Calculated properties

β-trisilicon tetranitride, Hf–O defect pair (Hf$_{Si}$–O$_{i}$), net spin 1 μB at charge -1 and 0 μB at charge -2, in a metastable form at charge -2 / DD-r2SCAN (remark: one charge is never the lowest (negative U)) / trap level E$_{t}$ − E$_{v}$ (2−/1−): 2.90 eV / trap depth E$_{c}$ − E$_{t}$ (2−/1−): 4.05 eV
amorphous HfO2 on amorphous In3GaZn2O8, O atom (bonded to 3 Hf at 2.00 to 2.21 Å; 0.3 Å from the defect's centre; 4.3 Å into the amorphous HfO2 from the interface) at an O vacancy (charge +2; 4.4 Å into the amorphous HfO2 from the interface) in a stack / HSE06 ΔSCF (remark: atoms' shifts narrowly missed their lab check; one small model of the interface; includes a wider rearrangement of the stack; atoms move off their sites; the defect has rebonded away from its first site) / ΔBE(O 1s) vs. the interior mean of defect-free amorphous HfO$_{2}$: 0.53 eV
individual Al adatom at the Ag(111) B-step with triangular microfacets / transition-state theory on RPBE with r2SCAN+rVV10's prefactor (remark: the same calculation in r2SCAN+rVV10 missed its lab check on barriers; the adatom is metastable, as it's lower once it enters or rearranges the surface; only a scale, as the barrier is under 3 kT) / terrace hopping rate per path at 25 °C: 1e+12 s⁻¹ / terrace hopping rate per path at 100 °C: 1.2e+12 s⁻¹ / terrace hopping rate per path at 250 °C: 1.5e+12 s⁻¹ / terrace hopping rate per path at 400 °C: 1.7e+12 s⁻¹
4H-SiC(000-1), with one H on each top C atom, after adsorbing 6.1 HF per nm², reaction HF(g) → HF(surface, split or whole), 0.98 nm² cell / rev-vdW-DF2//r2SCAN+rVV10 (remark: r2SCAN+rVV10 missed its lab check on metals; a rebuilt layer, which a real surface needn't reach; on the hexagonally stacked one of this polytype's two terraces) / mean energy of reaction for building up this coverage from zero: -1.14 eV / mean reaction energy between 4.1 nm⁻² and this coverage: -1.25 eV
Al$_{3}$Ni$_{5}$ in No. 65, randomly distributed Al vacancies, 6.2 per 100 lattice sites, or 17% of the Al sites, begun with parallel moments / LDA on PBEsol geometries / mean absolute value of the on-site magnetic moments m$_{i}$: 0.00 μB / max. abs. site magnetic moment: 0.00 μB
reactant complex of the gas-phase oxidative addition Ir(MeCp) + Cl2 → Ir(MeCp)Cl2, triplet / PBE0-D3(BJ)//ωB97X-D3(BJ) (remark: not checked against measurements; strong spin-orbit coupling is left out) / ΔH_298 with respect to the isolated reactants: -15.4 kJ mol⁻¹
CH$_{3}$CH(CH$_{3}$)OH on (CH$_{3}$)$_{3}$CN/Mo(110) at a precoverage of 2.9 (CH$_{3}$)$_{3}$CN/nm², 1.75 nm² cell / rev-vdW-DF2 (remark: this method missed its lab check on clean surfaces) / chemisorption or physisorption energy (negative if bound): -0.46 eV
polar orthorhombic hafnium(IV) oxide in No. 29, Sr replacing Hf, net spin 1 μB at charge -1 and 0 μB at charge -2 / r2SCAN (remark: one charge is never the lowest (negative U); such values missed their lab check) / effective vibrational energy ħΩ of the charge -1 state along the -1/-2 configuration coordinate: 25 meV / ΔE$_{rel}$ at q = -2, initial geometry q = -1: 1.36 eV / Huang–Rhys factor for lattice relaxation after the charge-state change -1 → -2, evaluated in charge state -2: 39 / effective vibrational energy ħΩ of the charge -2 state along the -1/-2 configuration coordinate: 30 meV / emission bandwidth at 0 K for electron capture by a center of charge -1: 0.60 eV
wurtzite ZnO(10$\bar{1}$0), initially bare, with O replaced by 2 F at 0.7 per nm², recoil ejection of ZnF from the surface, kick along the outward normal to the group ZnF as a whole with ligands that it shared with its neighbours, which has 2 Zn-O, 1 Zn-F and 1 F-Zn bonds to the surface and whose Zn lies 1.36 Å below the highest atom, 1.34 nm² cell at 0 K / r2SCAN / ⟨d(Zn-O)⟩ to the surface before the kick: 1.94 Å / r(Zn–F) of the bond to the substrate prior to the kick: 2.10 Å / r(F–Zn) of the bond to the substrate prior to the kick: 2.08 Å / Zn–F distance inside the group before the recoil kick: 1.91 Å / net Bader charge on the group before the kick: 0.62 e / net Bader charge of the kicked zinc atom prior to recoil: 1.36 e
MoO$_{2}$Cl$_{2}$/SiH$_{2}$Cl$_{2}$ thermal ALD of Mo$_{5}$Si$_{3}$ (MoO$_{2}$Cl$_{2}$ dosed first) on Si-terminated Mo$_{5}$Si$_{3}$(110), doses: 10 Pa for 2 s then 100 Pa for 10 s, with 5 s purges / a mean-field microkinetic model on r2SCAN+rVV10//rev-vdW-DF2 (worse than guessing on published processes) (remark: this model missed its lab check; some by-products' volatility is assumed; saturation is unsure, as dense layers rebuild the surface; no growth of Mo5Si3, with solid SiO2 favoured; that may be false, as this functional puts deposition too far uphill) / net Mo growth per cycle at 100 °C: 0.00 atoms/nm² / net Si growth per cycle at 100 °C: 0.00 atoms/nm² / net Mo growth per cycle at 200 °C: 0.00 atoms/nm² / net Si growth per cycle at 200 °C: 0.00 atoms/nm² / net Mo growth per cycle at 300 °C: 0.00 atoms/nm² / net Si growth per cycle at 300 °C: 0.014 atoms/nm²
Mg diffusion along the Σ17 (410)[001] symmetric tilt grain boundary in fcc Cu / r2SCAN (remark: this method missed its lab check) / vacancy-mediated migration barrier of substitutional Mg on Cu sites along [001], as an Mg–vacancy pair: 1.27 eV / vacancy-mediated migration barrier of substitutional Mg on Cu sites along [1$\bar{4}$0], as an Mg–vacancy pair: 1.79 eV
CHCHC adsorbed on Ru/Si-terminated CsCl-type RuSi(110) precovered with 14.4 Si per nm², 0.97 nm² cell / r2SCAN+rVV10//rev-vdW-DF2 (remark: the same calculation in rev-vdW-DF2 missed its lab check on clean surfaces) / reaction energy of formation from gaseous CH$_{4}$ and gaseous H$_{2}$: 3.90 eV / ΔE$_{ads}$ relative to the clean surface (positive = weaker adsorption): -0.37 eV
rock salt Zn0.67Mg0.33O with Sr on 4.17% of the cation sites, stress-free, one quasi-random Zn30Mg16Sr2O48 cell / PBEsol (remark: the same calculation in r2SCAN+rVV10 missed its lab check) / total energy relative to the wurtzite structure: 83.4 meV per formula unit
adsorbed SiF + adsorbed H → adsorbed HF + adsorbed Si over Ir(100) / r2SCAN+rVV10//rev-vdW-DF2 (remark: the same calculation in rev-vdW-DF2 missed its lab check) / ΔE‡ from the separately adsorbed reactants: 2.51 eV
polar orthorhombic (Pca21) HfO2 with Ba on 6.25% of the cation sites and compensating vacancies on 3.12% of the O sites, (111) film at 0% biaxial strain, one quasi-random Hf30Ba2O62 cell, single domain, axis 1 the long one and 3 along the polarization as counted from fluorite / PBEsol (remark: not checked against measurements) / piezoelectric stress coefficient e$_{33}$: -1.45 C/m2 / piezoelectric stress coefficient e$_{31}$: -1.56 C/m2 / piezoelectric stress coefficient e$_{32}$: -1.77 C/m2 / piezoelectric stress coefficient e$_{15}$: -0.33 C/m2 / piezoelectric stress coefficient e$_{24}$: 0.46 C/m2
short-circuited Cr/o-ZrO$_{2}$/Cr heterostructure (polar Pca2_1 phase, all layers (111)-oriented), 6 cation planes thick, bcc Cr strained to fit the film, abrupt single-domain model, polarization counted from cubic fluorite, planes counted from the interface that the polarization points away from / r2SCAN+rVV10 (remark: not checked against measurements; the electrode is strained by up to 6.5%; an electrode reconstructed) / DOS(E$_{F}$) of cation plane 1: 0.078 per eV per cation / DOS(E$_{F}$) of cation plane 2: 0.0049 per eV per cation / DOS(E$_{F}$) of cation plane 3: 0.00028 per eV per cation / DOS(E$_{F}$) of cation plane 4: 0.00039 per eV per cation / DOS(E$_{F}$) of cation plane 5: 0.0059 per eV per cation / DOS(E$_{F}$) of cation plane 6: 0.12 per eV per cation
α-cristobalite SiO$_{2}$(101) with a single-silanol density of 4.9 nm⁻², band of the O-H stretch of hydrogen-bonded OH bonded to Al and Si (one mode per cell) at the reacting site after the step Al-O-H* + HfCl4 → Al-O-HfCl3* + HCl (earlier: AlMe3 monomer binds at O-H and loses Me as CH4, then H2O replaces the grafted group's Me with OH, releasing CH4 (twice)), 1.6 nm² cell / r2SCAN+rVV10 (remark: not checked against measurements; the product may have lower forms) / integrated IR absorption intensity per cell, polarised along the surface normal: 240 km/mol
Mo(NH$_{3}$)P(PF$_{3}$)$_{3}$* → Mo(NH$_{3}$)(PF$_{3}$)$_{3}$* + P* on the Mo/N-terminated β-Mo$_{2}$N(001) surface / harmonic transition-state theory on rev-vdW-DF2 (remark: this method missed its lab check on barriers; the barrier may be too low, as DFT didn't follow the whole path) / log10 of the rate constant of the forward reaction in s⁻¹ at 200 °C: 9.4 / log10 of the rate constant of the forward reaction in s⁻¹ at 300 °C: 9.8 / log10 of the rate constant of the forward reaction in s⁻¹ at 400 °C: 10.1 / log10 of the reverse rate coefficient in s⁻¹ per surface site at 300 °C, for unit coverages of the reacting species: 4.7
diamond cubic elemental silicon, Se–Zn defect pair (Se$_{Si}$–Zn$_{Si}$), charge +1, spin 1/2, about Cs symmetry, nucleus: Si with 4 Si at 2.35 to 2.36 Å, 3.8 Å from the atom with the most spin, mean of 2 alike, the higher in isotropic coupling's size of 2 such / HSE06 (remark: probably depends on the cell's size; the isotropic part lacks core polarization) / isotropic HFCC of ²⁹Si: -5.65 MHz / ²⁹Si anisotropic HFCC A$_{aniso}$ (A∥ = A$_{iso}$ + 2A_aniso): -3.05 MHz
diarsenic triselenide in No. 12, Pd interstitial / DD-RSH-CAM (remark: a lower state may be missing; a charge may not be stable; this method missed its lab check on levels) / ZPL energy for electron capture by the +1 charge state: 0.68 eV
an Al vacancy near the interface of Al2O3 on Al0.25Ga0.75N(0001), 3.4 Å into the Al0.25Ga0.75N from interface 1, the Ga face, (0001), of Al0.25Ga0.75N against Al2O3, at a site bonded to 4 N / HISS (remark: one site in one model; the same calculation in HSE06 missed its lab check) / defect transition level (0/-1) above E$_{V}$ of Al$_{0.25}$Ga$_{0.75}$N: 1.84 eV / defect transition level (-1/-2) above E$_{V}$ of Al$_{0.25}$Ga$_{0.75}$N: 2.36 eV / defect transition level (-2/-3) above E$_{V}$ of Al$_{0.25}$Ga$_{0.75}$N: 3.01 eV
added Pt atom in a-Al$_{2}$O$_{3}$, charge 0, mean over cells / HSE06 on r2SCAN geometries (remark: not checked against measurements; a learned potential made the glass) / effective migration barrier over 10 Å, measured from the lowest site: 3.19 eV
a shorted capacitor of polar (Pca21) ZrO2 (001) between W(110) electrodes, 8 cation planes thick, bcc W strained to fit the film, abrupt single-domain model, polarization counted from cubic fluorite, with 1/2 H added for each outermost cation at its top interface, polarized toward the top interface / PBEsol on r2SCAN+rVV10 geometries (remark: not checked against measurements) / n-type Schottky barrier shift at the top interface with respect to the stoichiometric case: -0.18 eV
In-Ga-O in the amorphous phase (In:Ga at. ratio 1:5), Ga atom (with a share of the trapped electrons; neighbours O at 1.89, 1.90 and 2.03 Å; nearest metal In at 2.62 Å; 2.48 Å from the defect) at interstitial H (charge -1; as a hydroxyl; nearest metals Ga at 2.5 Å, Ga at 2.5 Å, Ga at 2.6 Å, Ga at 2.6 Å and Ga at 3.0 Å) / LAK on r2SCAN geometries (remark: such values missed their lab check; a learned potential made the glass; metals trap two of the electrons, and in HSE06 such forms are almost never as stable as charge +1) / ⁷¹Ga quadrupole coupling constant (C_Q): 26.2 MHz / EFG asymmetry parameter η: 0.89